DFT results

TiPtTe4 [P-3m1], Bi_{Te} defect (next to 3 Ti), 1 in 16
functional: HISS
remark: doubtful
electronic density of states near the Fermi level (within about 0.4 eV): 0.166 states/eV per atom